Task: estimate the DFT (PBE) result for Au<sub>6</sub>Tl<sub>4</sub>S<sub>5</sub> (space group P31m) (remark: doubtful).
Answer: direction-averaged hole mass m<sub>h</sub> (harmonic mean) 1.637 m_0

Q: What does HSE06@PBE give for AlB5N6 (space group P-6m2) (at 0.5 GPa)?
A: The calculated band gap is 5.14 eV.

Task: estimate the rVV10 result for WTaSe<sub>4</sub> (space group P-6m2) (on the lattice of TaWS4).
Answer: density of electronic states g(E) within roughly 0.2 eV on either side of the Fermi level 0.470 states/eV per atom

Task: estimate the DFT (PBEsol) result for PbHgTi<sub>4</sub>C<sub>2</sub> (space group P-6m2) (-0.5% biaxial strain in the (11-20) plane).
Answer: atomic volume 14.7 A^3/atom

Task: estimate the revTPSS result for V<sub>3</sub>ZrSi<sub>4</sub> (space group Pm).
Answer: density of electronic states g(E) within roughly 0.2 eV on either side of the Fermi level 0.757 states/eV per atom

Task: estimate the PET-OMat-S (machine-learned potential) result for Co<sub>2</sub>OS (space group P-6m2) (remark: doubtful: the cell is unstable against strain in DFT).
Answer: single-crystal elastic constant C44 7.09 GPa and ν<sub>VRH</sub> 0.380

Task: estimate the DFT (PBE) result for Sc3AlGe (space group Pm-3m).
Answer: polycrystalline longitudinal sound velocity 6.013 km/s, transverse acoustic velocity v<sub>T</sub> in polycrystalline form 3.515 km/s and Debye temperature derived from elastic moduli 395.6 K

Task: estimate the DFT (PBE) result for RhCo (space group P-6m2) (+2% biaxial strain in the (0001) plane).
Answer: out-of-plane strain normal to (0001) -1.232 %

Q: What does DFT (PBEsol) give for Ag3NbS4 (space group P-43m)?
A: The atomic volume is 26.1 A^3/atom.

Q: What does rev-vdW-DF2 give for Mg<sub>2</sub>NaAs<sub>2</sub> (space group R-3m)?
A: The atomic volume is 23.4 A^3/atom.

Q: What does DFT (LDA) give for MnBaSO<sub>2</sub> (space group P4/mmm) (on the lattice of SrMnSO2)?
A: The total magnetic moment per atom is 0.00 μB per atom.

Task: estimate the PBE+D3(BJ) result for NbWMo2S8 (space group Imm2) (+1% biaxial strain in the (010) plane).
Answer: density of electronic states g(E) within roughly 0.4 eV on either side of the Fermi level 0.227 states/eV per atom, strain energy E<sub>s</sub> 2.974 meV/atom and mean in-plane stress (negative in compression) 2.648 GPa

Q: What does PBE+D3 give for wurtzite gallium nitride (-1.5% biaxial strain in the (11-20) plane)?
A: The strain energy E<sub>s</sub> is 6.187 meV/atom and the mean in-plane stress (negative in compression) is -5.553 GPa.

Q: What does DFT (PBEsol) give for Sn<sub>2</sub>Fe<sub>3</sub>Mn<sub>3</sub> (space group P-6m2) (+0.5% biaxial strain in the (0001) plane)?
A: The total magnetic moment per atom is 1.39 μB per atom.

Task: estimate the DFT (PBE) result for BaHfIr6Si4 (space group P6/mmm) (remark: doubtful: it includes the strain energy of another functional's geometry).
Answer: formation energy per atom -0.56 eV atom⁻¹

Task: estimate the DFT (PBEsol) result for EuH<sub>2</sub> (europium(II) hydride) (space group P4<sub>2</sub>/mnm).
Answer: total magnetic moment per atom 2.33 μB per atom

Task: estimate the DFT (PBEsol) result for Zn<sub>3</sub>CdMg<sub>2</sub>O<sub>6</sub> (space group R3) (+2.4% uniaxial strain along [0001]).
Answer: lowest q = 0 optical phonon frequency ν<sub>opt</sub> (minus sign if imaginary) 80.52 cm⁻¹

Task: estimate the PET-OMat-S (machine-learned potential) result for CrNb<sub>4</sub>N<sub>5</sub> (space group C2/m).
Answer: lowest q = 0 optical phonon frequency ν<sub>opt</sub> (minus sign if imaginary) -39.86 cm⁻¹

Q: What does PBEsol0 give for BaSrTi2O6 (space group I4mm)?
A: The calculated band gap is 3.97 eV.
Experimentally, Ba0.5Sr0.5TiO3 (alloy, Pm-3m) has an optical gap of 3.96 eV (film).

Q: What does r2SCAN+rVV10 give for beta-silicon nitride (space group P6<sub>3</sub>/m) (started as P63)?
A: The calculated band gap is 4.93 eV.
In the lab, Si3N4 (amorphous) shows a band gap of 5.0 eV (stoichiometric).

Q: What does DFT (PBEsol) give for CdBa<sub>3</sub>F<sub>8</sub> (space group Pm)?
A: The lattice parameter along the a axis is 6.614 Å, the length of lattice vector b is 3.978 Å, the unit cell dimension c is 7.526 Å, the ρ is 5.683 g/cm³, the nearest-neighbor distance averaged over all atoms is 2.431 Å and the β angle of the conventional unit cell is 93.57 deg.

Task: estimate the PBE0 result for KBiHf2O6 (space group P4/mmm).
Answer: calculated band gap 4.21 eV

Q: What does revPBE+D3(BJ) give for AlBN<sub>2</sub> (space group P-3m1) (at 1.5 GPa)?
A: The conduction-band effective mass is 0.57 m_0.

Q: What does PET-MAD-S 1.6 (machine-learned potential) give for Ge7S2Se5 (space group Immm)?
A: The formation energy per atom is -0.14 eV atom⁻¹.

Task: estimate the MACE-MPA-0 (machine-learned potential) result for CuPt-ordered AlInP<sub>2</sub> (at 2 GPa).
Answer: atomic volume 23.0 A^3/atom

Q: What does AM05 give for a sheet of Mo2GeO2?
A: The calculated band gap is 0.00 eV.

Q: What does PET-OMat-S (machine-learned potential) give for Mg3CdZn2S6 (space group P3m1)?
A: The atomic volume is 22.6 A^3/atom.

Task: estimate the DFT (r2SCAN) result for TiAu2 (space group I4/mmm).
Answer: density of electronic states g(E) within roughly 0.2 eV on either side of the Fermi level 0.457 states/eV per atom, Fermi velocity averaged over the Fermi surface 3.289 10⁵ m/s, spin polarisation of the electronic states near the Fermi level 44.92 % and largest on-site spin moment 0.439 μB

Q: What does DFT (PBEsol) give for Cd<sub>5</sub>S<sub>4</sub>Te (space group R3m) (+1.5% uniaxial strain along [0001])?
A: The lattice parameter along the a axis is 4.191 Å, the unit cell dimension c is 52.58 Å, the ρ is 5.095 g/cm³, the nearest-neighbor distance averaged over all atoms is 2.557 Å, the shortest center-to-vertex distance in the Te coordination polyhedron is 2.744 Å and the distance from tellurium to the furthest atom in its first coordination sphere is 2.820 Å.

Q: What does LAK give for TiHf<sub>2</sub>C<sub>3</sub> (space group Immm) (on the lattice of Hf2ZrC3)?
A: The density of electronic states g(E) within roughly 0.2 eV on either side of the Fermi level is 0.117 states/eV per atom.

Task: estimate the DFT (LDA) result for Co2Ag3Cu11 (space group P3m1).
Answer: density of electronic states g(E) within roughly 0.4 eV on either side of the Fermi level 0.510 states/eV per atom, spin polarisation of the electronic states near the Fermi level -36.97 % and largest on-site spin moment 1.518 μB

Task: estimate the DFT (PBE) result for an atomically thin sheet of MoWS<sub>4</sub>.
Answer: ionization potential 5.85 eV